Within DFT (r2SCAN), Mo Σ5 (001) twist GB (bcc) with Sc (one segregated atom for every 0.99 nm² of boundary) (remark: only its sign was checked against measurements) is found to have an effect of solute on work of separation, per solute atom, Rice-Wang (positive = cohesion-enhancing, negative = embrittling), ground-state solute site on either fracture surface of -1.20 eV and a change in ideal work of separation per area, solute in its most stable free-surface site on either side of -0.19 J m⁻².